DFT (r2SCAN) run on reduced-density amorphous InGaZnO4 (ρ = 4.75 g cm⁻³), Zn atom (bonded to 4 O at 1.89 to 2.19 Å), sample 3, generated by quenching, no defect introduced (remark: such values missed their lab check; a learned potential made the glass) finished: ⁶⁷Zn quadrupolar coupling constant C_Q = 38.2 MHz, η (EFG) = 0.35